Calculated properties

rev-vdW-DF2 run on Zr3STe5 in P3m1 finished: crystal density = 6.088 g/cm3, average nearest-neighbor distance = 2.829 Å, a-axis lattice constant = 3.880 Å, c = 19.75 Å, mean first-shell distance ⟨R⟩ for the Zr site = 2.833 Å